hydroxylated α-Al2O3(1-102), with 4.1 terminal OH and 4.1 bridging OH per nm², recoil ejection of Al(OH) from the surface, kick along the outward normal to the group Al(OH) as a whole, which has 5 Al-O bonds to the surface and whose Al lies 2.26 Å below the highest atom, 1.22 nm² cell at 0 K, one trajectory after a recoil of 20.88 eV | r2SCAN molecular dynamics | force on Al(OH) at 5.63 fs (positive back toward the surface) 4.47 eV/Å | force on Al(OH) at 11.48 fs (positive back toward the surface) 6.59 eV/Å | force on Al(OH) at 17.89 fs (positive back toward the surface) 7.08 eV/Å | force on Al(OH) at 25.24 fs (positive back toward the surface) 6.59 eV/Å | force on Al(OH) at 32.32 fs (positive back toward the surface) 5.93 eV/Å | force on Al(OH) at 42.82 fs (positive back toward the surface) 2.28 eV/Å